First-principles data

According to DFT-PBE, ordered Ba$_{0.5}$Sr$_{0.5}$TiO$_3$ in Fm$\bar{3}$m, no. 225 (-1% uniaxial strain along [110]) has an energy relative to the unstrained structure of 1.121 meV/atom and a σ (uniaxial, tension positive) of -2.770 GPa.

According to PET-OMat-S (machine-learned potential), Si5Ge2Sn3 in Cm (+3% biaxial strain in the (001) plane) has an energy relative to the unstrained structure of 14.15 meV/atom and an average in-plane stress (tensile positive) of 2.891 GPa.

According to SevenNet-0 (machine-learned potential), rock-salt scandium monoantimonide (-1% uniaxial strain along [001]) has an energy relative to the unstrained structure of 0.704 meV/atom and a σ (uniaxial, tension positive) of -0.890 GPa.

At the SevenNet-0 (machine-learned potential) level, Ti$_3$Hf$_2$C$_2$N$_3$ in Cm, no. 8 (-4.5% biaxial strain in the (010) plane) shows an energy relative to the unstrained structure of 67.71 meV/atom and an average in-plane stress (tensile positive) of -24.32 GPa.

According to DFT-PBE, Sn3Bi2 in Pn-3m (+4.5% uniaxial strain along [111], other dimensions held) has an energy relative to the unstrained structure of 8.217 meV/atom and a σ (uniaxial, tension positive) of 1.488 GPa.

At the DFT-PBE level, silicon(IV) oxide in P6$_2$22, no. 180 (+1% uniaxial strain along [0001]) shows an energy relative to the unstrained structure of 0.414 meV/atom and a σ (uniaxial, tension positive) of 1.014 GPa.

At the EAM (force field) level, TiCoNi2Al2 in P3m1 (+2% biaxial strain in the (0001) plane) shows an energy relative to the unstrained structure of 6.940 meV/atom and an average in-plane stress (tensile positive) of 3.777 GPa.

According to DFT (LDA), WMoS3Se in P3m1 (+1.6% biaxial strain in the (0001) plane) has an energy relative to the unstrained structure of 7.433 meV/atom and an average in-plane stress (tensile positive) of 4.383 GPa.

According to DFT-PBE, CuInAl$_4$S$_8$ in R3m, no. 160 (-1.5% biaxial strain in the (11-20) plane) has an energy relative to the unstrained structure of 4.539 meV/atom and an average in-plane stress (tensile positive) of -2.525 GPa.

At the DFT-PBE level, Cs$_2$Na$_2$Sb$_2$O$_5$ in Cm, no. 8 (+2% biaxial strain in the (010) plane, other dimensions held) shows an energy relative to the unstrained structure of 1.708 meV/atom and an average in-plane stress (tensile positive) of 0.637 GPa.

According to DFT-PBEsol, B$_8$N$_7$P in Pm, no. 6 (+1.6% uniaxial strain along [010], other dimensions held) has an energy relative to the unstrained structure of 3.706 meV/atom and a σ (uniaxial, tension positive) of 11.64 GPa.

At the CHGNet 0.3.0 (machine-learned potential) level, ordered Ga$_{0.2}$Al$_{0.8}$P$_{0.6}$As$_{0.4}$ in Imm2, no. 44 (+1% biaxial strain in the (001) plane) shows an energy relative to the unstrained structure of 0.661 meV/atom and an average in-plane stress (tensile positive) of 0.457 GPa.

According to DFT-PBE, ordered Cd$_{0.5}$Hg$_{0.5}$Se$_{0.5}$Te$_{0.5}$ in Pmm2, no. 25 (-2% biaxial strain in the (001) plane) has an energy relative to the unstrained structure of 3.446 meV/atom and an average in-plane stress (tensile positive) of -0.811 GPa.

According to SevenNet-l3i5+D3(BJ) (machine-learned potential), B8 magnesium telluride (+2% biaxial strain in the (10-10) plane, other dimensions held) has an energy relative to the unstrained structure of 7.135 meV/atom and an average in-plane stress (tensile positive) of 2.161 GPa.

According to PBEsol+D3(BJ), ordered Ba$_{0.5}$Sr$_{0.5}$Au$_5$ in P6/mmm, no. 191 (+1.6% uniaxial strain along [0001], other dimensions held) (remark: doubtful: it includes the strain energy of another functional's geometry) has an energy relative to the unstrained structure of 11.42 meV/atom.

At the PET-OMat-S (machine-learned potential) level, Be$_5$Fe$_2$Al$_4$ in C2/m, no. 12 (+1.2% biaxial strain in the (001) plane) shows an energy relative to the unstrained structure of 2.995 meV/atom and an average in-plane stress (tensile positive) of 3.514 GPa.

At the PET-OMat-S (machine-learned potential) level, Cd$_2$AsI in R$\bar{3}$m, no. 166 (+1% biaxial strain in the (10-10) plane) shows an energy relative to the unstrained structure of 0.811 meV/atom and an average in-plane stress (tensile positive) of 0.436 GPa.

At the PET-OMat-S (machine-learned potential) level, Cd$_2$Mn$_3$O$_8$ in C2/m, no. 12 (+3% biaxial strain in the (010) plane) shows an energy relative to the unstrained structure of 15.76 meV/atom and an average in-plane stress (tensile positive) of 6.834 GPa.

At the DFT-PBEsol level, cesium strontium chloride in Cm, no. 8 (+0.75% uniaxial strain along [100]) shows an energy relative to the unstrained structure of 0.081 meV/atom and a σ (uniaxial, tension positive) of 0.133 GPa.

At the revPBE+D3(BJ) level, ordered Ga$_{0.5}$Al$_{0.5}$N in P3m1, no. 156 (+3% uniaxial strain along [0001]) shows an energy relative to the unstrained structure of 10.38 meV/atom and a σ (uniaxial, tension positive) of 10.43 GPa.

At the DFT-r2SCAN level, Pb$_3$WO$_5$BrCl in Cmcm, no. 63 (-3% biaxial strain in the (010) plane) (remark: doubtful) shows an energy relative to the unstrained structure of 10.74 meV/atom.

According to DFT-PBEsol, Au3InSb in P2/m (-1.5% uniaxial strain along [001]) (remark: doubtful) has an energy relative to the unstrained structure of 0.916 meV/atom.

At the PET-OMAD-S (machine-learned potential) level, ordered Ga$_{1.5}$Al$_{0.5}$O$_3$ in R3, no. 146 (+1.6% biaxial strain in the (0001) plane) shows an energy relative to the unstrained structure of 6.701 meV/atom and an average in-plane stress (tensile positive) of 7.017 GPa.

According to PET-OMAD-S+D3(BJ) (machine-learned potential), cubic barium metatitanate (+1.5% uniaxial strain along [110], other dimensions held) has an energy relative to the unstrained structure of 2.871 meV/atom and a σ (uniaxial, tension positive) of 4.890 GPa.